Calculations on AgAu₂Nb (P4/mmm, No. 123) with r2SCAN yield a phonon resistivity ρph perpendicular to c at T = 300 K of 12.58 μΩ·cm, a c-axis resistivity due to electron-phonon scattering at 300 K of 23.46 μΩ·cm, a λep of 0.456 and an electronic MFP λe (T = 300 K) of 6.923 nm. Calculations on Cu₅Ru (R32, No. 155) with r2SCAN yield a phonon resistivity ρph perpendicular to c at T = 300 K of 20.06 μΩ·cm, a c-axis resistivity due to electron-phonon scattering at 300 K of 27.31 μΩ·cm, a λep of 0.175 and an electronic MFP λe (T = 300 K) of 6.888 nm.